DFT results

Q: What does DFT (r2SCAN) give for MoCrSi2 (space group P21) ((001) plane strained biaxially by -2.4%, remaining dimensions unchanged) (remark: doubtful)?
A: The net magnetic moment μ is 0.4 μ_B/atom.

Task: estimate the PBE+D3(BJ) result for Cd2ZnCl6 (space group C2/m) (+1.6% (010) biaxial strain) (remark: doubtful).
Answer: orientationally averaged effective hole mass (harmonic average) 2.338 m₀

Q: What does vdW-DF-C09 give for LaTi2ScO6 (space group Cm)?
A: The near-Fermi-level density of states (DOS, window half-width ≈ 0.2 eV) is 0.367 states/eV per atom.

Task: estimate the r2SCAN+rVV10 result for ordered In0.75Sc0.25N (space group P3m1).
Answer: average volume per atom 15 Å^3/atom

Task: estimate the DFT (PBEsol) result for HfZrO4 (space group P-4m2) (-2% biaxial strain in the (001) plane).
Answer: average volume per atom 11 Å^3/atom

Task: estimate the RPBE result for Mg2CdZnO4 (space group R-3m).
Answer: modulus of rigidity (Hill average) 61.82 GPa, polycrystalline Young's modulus (Hill) 159.2 GPa, elastic stiffness c11 225.6 GPa, elastic stiffness c12 81.93 GPa and elastic stiffness c13 65.26 GPa

Task: estimate the PBE+U result for Sn2NiB2O6 (space group P21/c).
Answer: formation energy per atom -2.0 eV/atom

Task: estimate the DFT (PBE) result for Cs2Pb2Cl3I3 (space group P-4m2) (under 3 GPa).
Answer: cell parameter a 5.809 Å, c 11.83 Å, D_calc 4.855 g/cm3, mean nearest-neighbour (NN) spacing 3.080 Å, shortest I–neighbor distance in the first coordination shell 2.967 Å and distance from iodine to the furthest atom in its first coordination sphere 3.195 Å

Q: What does r2SCAN+D3(BJ) give for GaS (space group P63/mmc) (NiAs-type starting geometry)?
A: The near-Fermi-level density of states (DOS, window half-width ≈ 0.2 eV) is 0.266 states/eV per atom, the ⟨v_F⟩ is 8.768 10⁵ m/s and the ΔE relative to P63/mmc is 333.6 meV per atom.

Q: What does DFT (PBE) give for ScInO3 (space group Pm-3m)?
A: The calculated bandgap energy is 0.0 eV.

Q: What does PET-MAD-S 1.6 (machine-learned potential) give for chalcopyrite ZnSiAs2 (space group I-42d) (-3% biaxial strain in the (100) plane)?
A: The energy difference ΔE with respect to the unstrained lattice is 14.74 meV per atom and the mean in-plane normal stress in the tension-positive convention is -3.798 GPa.

Q: What does DFT (r2SCAN) give for Mg4Cu3O7 (space group R-3m)?
A: The near-Fermi-level density of states (DOS, window half-width ≈ 0.4 eV) is 0.419 states/eV per atom.

Q: What does DFT (PBE) give for TaNbS5 (space group Imma) (at 1.5 GPa)?
A: The cell parameter a is 4.816 Å, the b-axis lattice constant is 9.449 Å, the c is 15.01 Å, the D_calc is 4.221 g/cm3, the mean nearest-neighbour (NN) spacing is 2.336 Å and the shortest Ta–neighbor distance in the first coordination shell is 2.219 Å.

Q: What does DFT (PBEsol) give for ordered AlP0.25As0.75 (space group R3m)?
A: The average electron effective mass is 0.32 m₀.

Q: What does HSE06@PBE give for a two-dimensional crystal of SnS?
A: The calculated bandgap energy is 1.9 eV.

Task: estimate the PET-OMAD-S (machine-learned potential) result for ordered Ga0.5Al0.5 (space group R-3m).
Answer: average volume per atom 17 Å^3/atom